Simulation summary

delafossite PdCoO$_{2}$ (R$\bar{3}$m), +1.6% (10$\bar{1}$0) biaxial strain
functional: optB88-vdW
density of states within about 0.2 eV of the Fermi energy: 0.217 states/eV per atom
mean Fermi velocity ⟨v$_{F}$⟩: 4.109 10⁵ m/s
ΔE vs. the undeformed cell: 7.336 meV per atom
average in-plane normal stress (+ tensile, − compressive): 6.705 GPa